Relaxed structures from a DFT study of these cases:
- the Cl-F pair (Cl on Mo's site and F off-centre on a vacant Mo site) in Mo (Im-3m); 108-site supercell
- Cl on Mo's site in Mo (Im-3m); 108-site supercell
- F off-centre on a vacant Mo site in Mo (Im-3m); 108-site supercell

They can include metastable forms, forms that only their symmetry keeps from distorting, and reference structures, such as a clean host or a free molecule. Many lattices were held, and may come from another functional. Learned potentials proposed many of the starting structures, and made any amorphous part.

A supercell with Cl in place of Mo and F in place of Mo (1 Cl, 1 F and 106 Mo atoms), relaxed in r2SCAN:
108
Lattice="0 -9.4647 -9.4647 9.4647 -9.4647 0 -9.4647 -9.4647 0" pbc="T T T"
Mo 3.157 -22.094 -9.457
Mo -6.317 -18.916 -9.45
Mo -0.002 -18.925 -9.459
Mo 6.317 -18.908 -9.458
Mo -6.311 -15.771 -9.458
Mo 0.001 -15.772 -9.463
Cl -1.576 -24.46 -7.886
Mo 1.625 -23.673 -7.909
Mo -4.733 -20.502 -7.885
Mo -1.579 -20.527 -7.889
Mo 1.573 -20.51 -7.886
Mo 4.733 -20.509 -7.884
Mo 7.895 -17.463 -7.88
Mo -7.872 -17.352 -7.884
Mo -4.723 -17.354 -7.891
Mo -1.578 -17.356 -7.887
Mo 1.577 -17.353 -7.887
Mo 4.718 -17.355 -7.888
Mo -4.727 -14.198 -7.891
Mo -1.577 -14.203 -7.887
Mo 1.575 -14.199 -7.888
Mo 4.691 -14.155 -7.886
Mo -1.58 -11.062 -7.89
Mo 1.572 -11.046 -7.889
Mo 0.009 -21.96 -6.301
Mo -3.15 -18.925 -6.312
Mo 0.001 -18.897 -6.309
Mo 3.152 -18.928 -6.313
Mo -6.289 -15.806 -6.305
Mo -3.153 -15.772 -6.308
Mo -0.002 -15.764 -6.312
Mo 3.146 -15.775 -6.303
Mo 6.26 -15.789 -6.278
Mo -6.299 -12.626 -6.308
Mo -3.156 -12.618 -6.312
Mo -0.003 -12.615 -6.313
Mo 3.139 -12.614 -6.303
Mo 6.28 -12.614 -6.301
Mo -3.158 -9.467 -6.306
Mo 3.156 -9.466 -6.311
Mo 0.004 -9.443 -6.306
F 0.109 -24.092 -6.201
Mo -1.576 -20.51 -4.737
Mo 1.564 -20.524 -4.746
Mo -4.726 -17.366 -4.728
Mo -1.577 -17.353 -4.733
Mo 1.583 -17.364 -4.727
Mo 4.722 -17.352 -4.725
Mo -7.838 -14.247 -4.683
Mo -4.724 -14.199 -4.732
Mo -1.578 -14.199 -4.735
Mo 1.578 -14.202 -4.732
Mo 4.726 -14.194 -4.734
Mo 7.866 -14.209 -4.684
Mo 4.743 -11.054 -4.747
Mo -4.741 -11.04 -4.727
Mo -1.58 -11.046 -4.738
Mo 1.583 -11.044 -4.727
Mo -1.574 -7.887 -4.717
Mo 1.576 -7.885 -4.734
Mo -0.003 -18.928 -3.158
Mo -6.31 -15.763 -3.155
Mo -3.158 -15.776 -3.153
Mo 0.007 -15.775 -3.164
Mo -6.31 -12.624 -3.155
Mo -3.16 -12.605 -3.167
Mo 0.006 -12.614 -3.171
Mo 6.317 -12.629 -3.153
Mo -3.14 -9.452 -3.162
Mo -0.001 -9.466 -3.154
Mo 6.303 -9.469 -3.151
Mo 3.141 -9.445 -3.169
Mo -3.148 -6.307 -3.156
Mo 3.16 -15.76 -3.15
Mo 3.163 -12.603 -3.147
Mo -6.299 -9.467 -3.144
Mo 0.005 -6.341 -3.134
Mo 0.002 -3.161 -3.144
Mo -1.579 -17.355 -1.592
Mo 1.585 -17.352 -1.587
Mo -4.732 -14.203 -1.577
Mo -1.576 -14.155 -1.619
Mo 1.576 -14.194 -1.583
Mo 4.732 -14.209 -1.578
Mo -4.717 -11.057 -1.562
Mo 1.563 -11.054 -1.567
Mo -7.882 -11.04 -1.586
Mo -1.575 -11.038 -1.578
Mo 4.722 -11.042 -1.588
Mo 7.89 -11.044 -1.576
Mo -4.736 -7.902 -1.581
Mo -1.581 -7.889 -1.568
Mo 1.581 -7.901 -1.571
Mo 4.727 -7.894 -1.583
Mo -1.581 -4.733 -1.572
Mo 1.578 -4.734 -1.57
Mo 0.031 -15.789 -0.05
Mo -3.173 -15.736 -0.018
Mo -6.322 -12.605 -0.006
Mo -3.168 -12.607 -0.014
Mo 0.008 -12.614 -0.03
Mo 6.304 -12.607 -0.006
Mo -9.461 -9.467 -0.003
Mo -3.161 -9.46 -0.006
Mo 3.159 -9.469 -0.006
Mo -3.157 -6.303 -0.002
Mo 3.157 -6.311 -0.003
Mo -0.002 -3.153 -0.001

A supercell with Cl in place of Mo and F in place of Mo (1 Cl, 1 F and 106 Mo atoms), relaxed in r2SCAN:
108
Lattice="0 -9.4647 -9.4647 9.4647 -9.4647 0 -9.4647 -9.4647 0" pbc="T T T"
Mo -6.31 -18.928 -9.463
Mo -3.144 -18.943 -9.454
Mo -0.011 -18.943 -9.454
Mo 3.155 -18.928 -9.463
Mo -6.3 -15.78 -9.463
Mo -3.153 -15.776 -9.463
Mo -0.002 -15.776 -9.463
Mo 3.146 -15.78 -9.463
Mo -3.153 -12.62 -9.463
Mo -0.002 -12.62 -9.463
Cl -1.577 -24.384 -7.887
Mo 1.636 -23.634 -7.887
F -1.577 -21.858 -7.887
Mo -4.734 -20.484 -7.887
Mo 1.579 -20.484 -7.887
Mo 4.732 -20.508 -7.887
Mo -7.875 -17.351 -7.887
Mo -4.722 -17.357 -7.887
Mo -1.577 -17.384 -7.887
Mo 1.567 -17.357 -7.887
Mo 4.72 -17.351 -7.887
Mo 7.887 -17.445 -7.887
Mo -4.727 -14.201 -7.887
Mo -1.577 -14.21 -7.887
Mo 1.572 -14.201 -7.887
Mo 4.674 -14.17 -7.887
Mo -1.577 -11.056 -7.887
Mo 1.578 -11.043 -7.887
Mo 0.041 -22.058 -6.269
Mo -6.31 -18.928 -6.311
Mo -3.144 -18.943 -6.32
Mo -0.011 -18.943 -6.32
Mo 3.155 -18.928 -6.311
Mo -9.43 -15.76 -6.275
Mo -6.3 -15.78 -6.311
Mo -3.153 -15.776 -6.312
Mo -0.002 -15.776 -6.312
Mo 3.146 -15.78 -6.311
Mo 6.275 -15.76 -6.275
Mo -6.289 -12.617 -6.304
Mo -3.153 -12.62 -6.311
Mo -0.002 -12.62 -6.311
Mo 3.135 -12.617 -6.304
Mo 6.269 -12.593 -6.269
Mo -3.159 -9.465 -6.306
Mo 0.004 -9.465 -6.306
Mo 1.56 -20.527 -4.75
Mo 4.75 -11.062 -4.75
Mo -1.577 -20.484 -4.731
Mo -4.727 -17.376 -4.738
Mo -1.577 -17.357 -4.742
Mo 1.572 -17.376 -4.738
Mo 4.72 -17.343 -4.72
Mo -7.901 -14.182 -4.746
Mo -4.739 -14.21 -4.725
Mo -1.577 -14.201 -4.738
Mo 1.584 -14.21 -4.725
Mo 4.746 -14.182 -4.746
Mo 7.887 -14.17 -4.674
Mo -4.743 -11.039 -4.721
Mo -1.577 -11.043 -4.732
Mo 1.588 -11.039 -4.721
Mo -1.577 -7.887 -4.72
Mo 1.59 -7.879 -4.72
Mo -3.153 -18.928 -3.155
Mo -0.002 -18.928 -3.155
Mo 3.155 -18.926 -3.155
Mo -6.31 -15.769 -3.155
Mo -3.154 -15.78 -3.164
Mo -0.001 -15.78 -3.164
Mo 3.155 -15.769 -3.155
Mo -6.31 -12.613 -3.155
Mo -3.161 -12.617 -3.175
Mo 0.006 -12.617 -3.175
Mo 3.155 -12.613 -3.155
Mo -3.153 -9.463 -3.155
Mo -0.002 -9.463 -3.155
Mo 3.155 -9.461 -3.155
Mo 6.304 -12.617 -3.135
Mo -3.154 -6.316 -3.146
Mo -0.001 -6.316 -3.146
Mo 0.006 -3.152 -3.135
Mo -1.577 -17.351 -1.59
Mo 1.59 -17.343 -1.59
Mo -4.719 -14.182 -1.564
Mo -1.577 -14.17 -1.636
Mo 1.564 -14.182 -1.564
Mo 4.725 -14.21 -1.584
Mo -4.715 -11.062 -1.56
Mo 1.56 -11.062 -1.56
Mo -7.876 -11.039 -1.588
Mo -1.577 -11.02 -1.579
Mo 4.721 -11.039 -1.588
Mo 7.887 -11.043 -1.578
Mo -4.727 -7.911 -1.572
Mo -1.577 -7.892 -1.567
Mo 1.572 -7.911 -1.572
Mo 4.72 -7.879 -1.59
Mo -1.577 -4.736 -1.572
Mo 1.584 -4.745 -1.584
Mo -3.19 -15.76 -0.035
Mo 0.035 -15.76 -0.035
Mo -3.196 -12.593 -0.041
Mo 0.041 -12.593 -0.041
Mo 3.175 -12.617 -0.006
Mo -9.461 -9.465 -0.004
Mo 6.306 -9.465 -0.004
Mo 3.135 -3.152 -0.006

A supercell with Cl in place of Mo and F in place of Mo (1 Cl, 1 F and 106 Mo atoms), relaxed in r2SCAN:
108
Lattice="0 -9.4647 -9.4647 9.4647 -9.4647 0 -9.4647 -9.4647 0" pbc="T T T"
Mo -6.321 -18.928 -9.46
Mo -3.157 -18.925 -9.461
Mo -0.005 -18.929 -9.46
Mo 3.153 -18.932 -9.461
Mo -3.156 -15.774 -9.463
Mo -0.003 -15.776 -9.458
Mo -3.156 -12.618 -9.459
Mo -0.005 -12.626 -9.461
Cl -1.445 -24.267 -7.887
Mo 1.649 -23.613 -7.887
Mo -4.738 -20.503 -7.887
Mo -1.582 -20.537 -7.887
Mo 1.569 -20.509 -7.887
Mo 4.731 -20.506 -7.887
Mo 7.788 -17.458 -7.887
Mo -1.592 -17.363 -7.887
Mo 1.567 -17.354 -7.887
Mo 4.708 -17.351 -7.887
Mo -4.777 -17.348 -7.887
F -8.984 -17.225 -7.887
Mo -4.735 -14.203 -7.887
Mo -1.581 -14.205 -7.887
Mo 1.575 -14.2 -7.887
Mo 4.706 -14.173 -7.887
Mo -1.575 -11.055 -7.887
Mo 1.587 -11.041 -7.887
Mo 0.011 -22.074 -6.286
Mo -3.157 -18.925 -6.313
Mo -0.005 -18.929 -6.314
Mo 3.153 -18.932 -6.313
Mo -6.314 -15.78 -6.3
Mo -3.156 -15.774 -6.312
Mo -0.003 -15.776 -6.316
Mo 3.153 -15.777 -6.308
Mo 6.302 -15.764 -6.291
Mo -6.297 -12.611 -6.301
Mo -3.156 -12.618 -6.316
Mo -0.005 -12.626 -6.313
Mo 3.143 -12.621 -6.308
Mo 6.289 -12.611 -6.295
Mo -3.155 -9.463 -6.31
Mo 0.029 -9.499 -6.268
Mo 3.143 -9.463 -6.314
Mo 0.08 -6.264 -6.181
Mo 4.729 -11.044 -4.757
Mo -1.593 -20.514 -4.729
Mo 1.56 -20.52 -4.742
Mo -4.738 -17.364 -4.73
Mo -1.58 -17.353 -4.74
Mo 1.582 -17.365 -4.738
Mo 4.735 -17.345 -4.736
Mo -7.887 -14.199 -4.723
Mo -4.745 -14.212 -4.74
Mo -1.589 -14.193 -4.737
Mo 1.576 -14.199 -4.736
Mo 4.742 -14.186 -4.729
Mo 7.894 -14.172 -4.686
Mo -4.738 -11.048 -4.709
Mo -1.563 -11.033 -4.742
Mo 1.585 -11.035 -4.729
Mo -1.571 -7.888 -4.717
Mo 1.606 -7.89 -4.708
Mo -3.153 -18.927 -3.158
Mo -0.007 -18.931 -3.17
Mo 3.159 -18.929 -3.163
Mo -3.156 -15.781 -3.161
Mo 0.003 -15.777 -3.182
Mo 3.162 -15.762 -3.168
Mo -6.303 -12.613 -3.151
Mo -3.157 -12.615 -3.168
Mo 0.01 -12.615 -3.174
Mo 3.162 -12.613 -3.158
Mo -3.153 -9.462 -3.152
Mo -6.302 -15.762 -3.142
Mo 6.307 -12.615 -3.141
Mo -0.007 -9.466 -3.139
Mo 3.159 -9.465 -3.147
Mo -3.156 -6.317 -3.149
Mo 0.003 -6.312 -3.127
Mo 0.01 -3.15 -3.136
Mo -1.571 -17.353 -1.593
Mo 1.606 -17.354 -1.601
Mo -4.723 -14.186 -1.581
Mo -1.571 -14.172 -1.623
Mo 1.578 -14.199 -1.587
Mo 4.72 -14.212 -1.569
Mo 1.56 -11.055 -1.568
Mo -7.88 -11.035 -1.581
Mo -4.736 -11.044 -1.553
Mo -1.593 -11.05 -1.581
Mo 4.726 -11.048 -1.601
Mo 7.901 -11.033 -1.567
Mo -4.738 -7.899 -1.58
Mo -1.58 -7.888 -1.57
Mo 1.582 -7.9 -1.572
Mo 4.735 -7.88 -1.574
Mo -1.589 -4.728 -1.573
Mo 1.576 -4.734 -1.574
Mo 0.08 -15.729 -0.129
Mo -3.163 -15.764 -0.019
Mo 3.151 -15.78 -0.009
Mo -3.176 -12.611 -0.015
Mo 0.011 -12.609 -0.024
Mo 3.168 -12.611 -0.008
Mo -9.436 -9.499 -0.042
Mo 6.31 -9.463 0
Mo 3.153 -6.313 -0.002
Mo 3.143 -3.156 -0.002

A supercell with Cl in place of Mo and F in place of Mo (1 Cl, 1 F and 106 Mo atoms), relaxed in r2SCAN:
108
Lattice="0 -9.4647 -9.4647 9.4647 -9.4647 0 -9.4647 -9.4647 0" pbc="T T T"
Mo -6.305 -18.924 -9.461
Mo 3.153 -18.931 -9.459
Mo -6.303 -15.77 -9.463
Mo -3.155 -15.769 -9.463
Mo -0.001 -15.776 -9.461
Mo -0.025 -12.621 -9.463
Mo 6.326 -15.79 -9.45
Cl -2.063 -23.1 -8.449
Mo 1.573 -23.677 -7.872
Mo -1.575 -20.465 -7.885
Mo 1.58 -20.515 -7.887
Mo 4.731 -20.508 -7.894
Mo -7.887 -17.354 -7.887
Mo 1.576 -17.355 -7.891
Mo 4.738 -17.369 -7.886
Mo -4.731 -17.338 -7.889
Mo -1.573 -17.347 -7.883
Mo 7.903 -17.343 -7.873
Mo -4.737 -14.191 -7.893
Mo -1.581 -14.195 -7.889
Mo 1.573 -14.197 -7.887
Mo -1.579 -11.036 -7.891
Mo 1.578 -11.048 -7.892
Mo -4.715 -20.459 -7.845
Mo 4.688 -14.274 -7.81
Mo 0.025 -22.074 -6.288
Mo -6.3 -18.936 -6.319
Mo -3.165 -18.933 -6.316
Mo -0.017 -18.934 -6.321
Mo 3.144 -18.927 -6.304
Mo -6.309 -15.781 -6.303
Mo -3.155 -15.779 -6.305
Mo 0.003 -15.785 -6.299
Mo 3.155 -15.77 -6.314
Mo 6.293 -15.796 -6.288
Mo 9.458 -15.773 -6.311
Mo -6.303 -12.621 -6.314
Mo -3.155 -12.621 -6.315
Mo -0.001 -12.624 -6.308
Mo 3.153 -12.617 -6.302
Mo 6.326 -12.635 -6.295
Mo -3.158 -9.472 -6.311
Mo 0.004 -9.466 -6.302
Mo -1.574 -20.514 -4.731
Mo 1.566 -20.527 -4.743
Mo -4.732 -17.355 -4.729
Mo -1.575 -17.353 -4.731
Mo 1.587 -17.369 -4.716
Mo 4.753 -17.343 -4.741
Mo -7.887 -14.198 -4.731
Mo -4.731 -14.195 -4.746
Mo -1.573 -14.202 -4.737
Mo 1.576 -14.193 -4.73
Mo 4.738 -14.198 -4.716
Mo 7.903 -14.211 -4.741
Mo 4.74 -11.051 -4.732
Mo -4.74 -11.034 -4.742
Mo -1.574 -11.041 -4.744
Mo 1.582 -11.037 -4.731
Mo -1.569 -7.884 -4.735
Mo 1.566 -7.872 -4.747
Mo -3.151 -18.926 -3.158
Mo 0.003 -18.921 -3.163
Mo -3.165 -15.768 -3.151
Mo -0.017 -15.763 -3.15
Mo 3.144 -15.78 -3.158
Mo -6.305 -12.624 -3.16
Mo -3.135 -12.612 -3.176
Mo 0.001 -12.613 -3.153
Mo 3.153 -12.625 -3.153
Mo 6.305 -12.616 -3.161
Mo -3.157 -9.466 -3.153
Mo 3.141 -9.454 -3.166
Mo 0.004 -6.318 -3.153
Mo -6.3 -15.765 -3.148
Mo -6.295 -9.476 -3.143
Mo -0.016 -9.472 -3.147
Mo -3.158 -6.309 -3.148
Mo -0.004 -3.154 -3.145
Mo -1.574 -17.354 -1.57
Mo 1.566 -17.342 -1.557
Mo -4.715 -14.239 -1.625
Mo -1.575 -14.199 -1.619
Mo 1.58 -14.198 -1.57
Mo 4.731 -14.19 -1.577
Mo -7.879 -11.037 -1.583
Mo -4.687 -11.001 -1.618
Mo -1.571 -11.023 -1.596
Mo 1.583 -11.043 -1.577
Mo 4.726 -11.034 -1.585
Mo 7.884 -11.037 -1.582
Mo -4.74 -7.878 -1.586
Mo -1.574 -7.875 -1.579
Mo 1.582 -7.888 -1.582
Mo 4.74 -7.888 -1.568
Mo -1.579 -4.729 -1.584
Mo 1.578 -4.728 -1.572
F -4.254 -12.568 -0.051
Mo 0.025 -15.796 -0.011
Mo -0.008 -12.617 -0.002
Mo 3.143 -12.614 -0.006
Mo 6.298 -12.615 -0.005
Mo 0.001 -9.467 -0.007
Mo 6.305 -9.459 -0.004
Mo -3.135 -9.444 -0.007
Mo 3.153 -6.317 -0.003
Mo 3.057 -3.155 0
Mo -0.004 -0.01 -0.001
